DFT results

DFT-PBE predicts that Si substituting for P in zinc-blende BP in F-43m (1 in 27) (remark: doubtful: the moment doesn't fit the electron count, so bands are partly filled on this k-mesh) has a net spin magnetic moment per cell of 0.743 μ_B and a largest on-site spin moment of 0.033 μ_B. DFT-PBEsol predicts that TaVN₂ in P3 has a DOS near EF (about ±0.4 eV) of 0.317 states/eV per atom.